{"formula": "Y2PdGe", "sg": "Amm2, orthorhombic", "xc": "MACE-MPA-0 (machine-learned potential)", "volume [Å³ per atom]": 23.1}